| compound | symmetry | system | functional | remark | result |
|---|---|---|---|---|---|
| gas-phase electron-impact dissociative ionization e + TaHCl → TaCl⁺ + H + 2e | - | - | B2GP-PLYP-D3(BJ)//ωB97X-D3(BJ) | not checked against measurements; a ground state's spin is unsure | thermochemical onset at 0 K 10.25 eV |
| the reaction Ta(NH2)Cp(CO)* → TaCp(NH)(CO)* + H* on N-terminated ε-TaN(10-11) | - | - | rev-vdW-DF2 | this method missed its lab check | intrinsic activation energy of the surface step, from the adsorbed reactant 1.06 eV |
| breaking of the Si-O bond in a cluster model of SiO2, Si(OH)3-OSiH3, on reaction with H2PO4⁻ in the aqueous phase | - | 3 further explicit waters, etchant at 1 mol/L, associative path | ωB97M-V/SMD//B3LYP-D4 | this method missed its lab check | electronic energy of the product complex relative to the isolated reactants -51.8 kJ/mol |
| amorphous In-Ga-Zn oxide (In:Ga:Zn = 1:1:2) | - | Zn atom (bonded to 4 O; to 5 O without the defect; 3.80 Å from the defect) at an O vacancy holding one H (charge +1; as H on metal; the missing O was bonded to 1 In, 1 Ga and 2 Zn; nearest metals Zn at 1.9 Å, Ga at 1.9 Å, In at 2.2 Å, Zn at 2.4 Å and In at 3.4 Å) | LAK on r2SCAN geometries | such values missed their lab check; a learned potential made the glass | C_Q (e²qQ/h) of ⁶⁷Zn -16.2 MHz |
| reaction Al(CH3)(Cp)* → Al(CH3)* + (Cp)* on Al-terminated γ-TiAl(110) | - | - | rev-vdW-DF2 | this method puts whole depositions too far uphill | ΔEr (each adsorbed species calculated separately) -0.22 eV |
| amorphous phase of InGaZnO4 (3 K/ps quench) | - | Ga atom (bonded to 4 O; 2.59 Å from the defect) at interstitial H (charge -1; as a hydroxyl; nearest metals Zn at 2.2 Å, In at 2.6 Å, Ga at 2.6 Å, In at 2.7 Å and In at 2.8 Å) | r2SCAN | not checked against measurements; a learned potential made the glass; metals trap two of the electrons, and in HSE06 such forms are almost never as stable as charge +1; includes a lasting rearrangement of the glass; without the cell's charged background, about 0.2 eV higher per unit of positive charge; with the core hole its sign may differ | ΔEB(Ga 1s, initial state) with respect to the pristine-film Ga average -0.44 eV; initial-state Ga 1s core-level shift (CLS) from the same atom's binding energy in the pristine structure 0.00 eV |
| β-Ga2O3 | - | point defect Co_Ga, charge -1, spin 3/2, on the Ga site with 6 O at a mean 2.00 Å, about Cs symmetry, nucleus: Ga with 4 O at 1.81 to 1.87 Å, 3.34 Å from the atom with the most spin, mean of 2 alike | r2SCAN on HSE06 geometries | - | CQ(⁶⁹Ga) 19.0 MHz; site spin magnetisation (Voronoi-cell integration) 0.003 electrons |
| hydroxylated (-111) surface of monoclinic ZrO2, with 4.5 bridging OH groups per nm² | - | reaction O-H* + butanal → O-(butanal·H)*, 1.33 nm² cell, gas at 10 Pa | transition-state theory on ωB97M-V//r2SCAN+rVV10 | r2SCAN+rVV10 missed its lab check on sticking probabilities; includes a rearrangement of the surface; the product can fall back, so it assumes a further step that takes 1 s | log10(net TOF / s⁻¹) at 150 °C, without competing reactions -9.3; log10(net TOF / s⁻¹) at 250 °C, without competing reactions -10.2; log10(net TOF / s⁻¹) at 350 °C, without competing reactions -10.9; log10(net TOF / s⁻¹) at 450 °C, without competing reactions -11.5 |
| Al(NMe2)3 adsorbed on bare Ir(111) | - | coverage 0.98 per nm², intact | r2SCAN+rVV10 | this method missed its lab check; counts from the monomer, though the vapour can be largely dimers | Ead (negative values indicate attraction to the surface) -3.92 eV |
| gas-phase ion-pair formation e⁻ + Ti(NEt2)2 → Ti(NEt2)⁻ + NEt2⁺ (rearranged) + e⁻ | - | - | ωB97M-V//ωB97X-D3(BJ) | not checked against measurements | thermochemical onset at 0 K 7.82 eV |
| the gas-phase dissociation GeMe2(iPr) → GeMe2 + iPr | - | - | ωB97M-V//ωB97X-D3(BJ) | not checked against measurements; a structure keeps a stray imaginary mode | bond dissociation energy D_0 1.70 eV |
| La-doped wurtzite AlN with La on 16.7% of cation sites | - | stress-free, one quasi-random Al40La8N48 cell, uniform polarization reversal through the layered hexagonal structure | r2SCAN+rVV10 | - | mean anion–cation relative displacement 1.221 angstrom; effective anion charge averaged over the switching path -2.96 e |
| amorphous Ta2O5 with 4.7 OH/nm² | - | reaction O-H* + MoOF4 → O-MoF4(OH)*, 1.27 nm² cell | HSE06-D3(BJ)//r2SCAN+rVV10 | r2SCAN+rVV10 missed its lab check on barriers; a lower path may exist; a proton moves first, over the path's highest saddle; one patch of a glass that a learned potential made; the slab has a lower form | transition-state energy of a proton's move on adsorption (relative to the separated reactants) -1.08 eV |
| Rh | Fm-3m | carbon interstitial at the 60-degree dislocation with a 1/2⟨110⟩ Burgers vector, Burgers vector 1/2⟨110⟩, line along ⟨110⟩, glide plane (111), one defect per 8.0 Å of line | r2SCAN on PBEsol geometries | this method missed its lab check in other metals | Eb to the dislocation, positive if attractive 0.72 eV |
| calcium fluoride CaF2 | Fm-3m | point defect C_i | DD-RSH-CAM | a lower state may be missing; the host's gap may be too wide; this method missed its lab check | E(3-/4-) - E_VBM 12.83 eV; E_CBM - E(3-/4-) 0.52 eV |
| Co(PF2)(PF3)* dissociation into Co(PF3)* and PF2* on the Al/Co-terminated CoAl(110) surface | - | - | r2SCAN+rVV10//rev-vdW-DF2 | this method puts whole depositions too far uphill; the energy of spin polarization is rev-vdW-DF2's; the slab's lower magnetic state isn't used | ΔEr (each adsorbed species calculated separately) -0.07 eV |